Simulation summary

r²SCAN gives the (061) facet of InNi2Gd2 (Cmmm) a surface energy γ of 1.2 J/m^2. r2SCAN+rVV10 gives the (011) facet of BiHg3Cs (Cmcm) a surface energy γ of 0.4 J/m^2. r2SCAN+rVV10 gives the (211) facet of CdNa8 (I4/mmm) a surface energy γ of 0.3 J/m^2. r2SCAN+rVV10 predicts that the (001) facet of Cd2AgTlSe4 (Cm) has a surface energy γ of 0.5 J/m^2.